DFT results

With PBEsol on rescaled r2SCAN geometries, we obtain for brittle cleavage along a (111) sheet of P solutes occupying Ir lattice sites in Ir (space group Fm-3m) (P areal density 3.91 nm⁻², i.e. 1 per 4 in-plane primitive cells, uncharged cell, interlayer spacing 2.22 Å at the cut) (remark: not checked against measurements) a W_sep(with P) − W_sep(pure) per P atom for rigid cleavage of -1.28 eV, a maximum traction under rigid separation (estimated at the r2SCAN peak-traction opening) of 37.2 GPa and an estimated change in peak cohesive stress (σ_max − σ_max,pure)/σ_max,pure at the r2SCAN peak-traction opening of -16.8 %.